When SiH3Cl adsorbed on a-HfO2 (6.7 OH/nm²) (1.19 nm² cell, gas at 10 Pa) is calculated with transition-state theory on ωB97M-V//r²SCAN+rVV10 (remark: not checked against measurements; one patch of a glass that a learned potential made), the log10 of the equilibrium fractional coverage by the intact molecule at 250 °C, ignoring reactions is -7.6.